DFT results

C15 Pt₂Pu by PBEsol+SOC => density of states within about 0.2 eV of the Fermi level 2.255 states/eV per atom, largest spin moment on one atom 4.680 μB, largest orbital moment on one atom, in size 2.574 μB
Ga3BP4 (space group I-42m), at 12 GPa by PBEsol+D3(BJ) => mean electron mass 0.32 m_e
Mn₅Ge (space group R32, No. 155) by DFT-PBEsol (remark: not the ground state) => density 8.838 g/cm³, mean distance to the nearest neighbour 2.464 Å, lattice constant a 4.287 Å, lattice constant c 12.30 Å, mean distance from the Mn site to its 12 nearest neighbours 2.487 Å
Ga₂Te₃ (space group P6₁, No. 169) by DFT-PBEsol => volume 30.6 Å³/atom